Calculations on a Ti-on-C substitution (Ti_C) in beta-silicon carbide (q = +2, Ti relaxed off-site to a vacancy–interstitial-like geometry, no electron–phonon scattering, defect density 1e20 cm⁻³) with r2SCAN + T-matrix and Boltzmann transport (remark: this method missed its lab check on dopants that give free carriers; the defect's scattering is probably a little low; may not be converged in the phonon mesh) yield a lattice thermal conductivity at 300 K (with only the defect's force-constant change) of 212 W/(m K).